## MnZnCl4 (space group C2/m, no. 12), ultrathin sheet, 2 layers
r²SCAN+rVV10 results
largest spin moment on one atom: 4.459 μB